{"compound": "tetragonal Ga2PSb", "space_group": "P-4m2", "method": "LDA", "elastic constant C44 [GPa]": 51.13, "Poisson's ratio (Hill average)": 0.247, "Vickers hardness (empirical estimate) [GPa]": 6.351, "longitudinal speed of sound in a polycrystal [km/s]": 4.928, "transverse speed of sound in a polycrystal [km/s]": 2.856, "elastic Debye temperature [K]": 329.4}
{"compound": "tetragonal KLaIrO4 (potassium lanthanum iridium oxide)", "space_group": "I4mm", "method": "SevenNet-l3i5 (machine-learned potential)", "elastic constant C44 [GPa]": 35.20}
{"compound": "Cu4InGa3O8", "space_group": "P-3m1", "method": "SevenNet-l3i5 (machine-learned potential)", "elastic constant C44 [GPa]": 28.70}
{"compound": "tetragonal WSO6", "space_group": "P4/mmm", "method": "PET-OMAD-S (machine-learned potential)", "elastic constant C44 [GPa]": 86.71}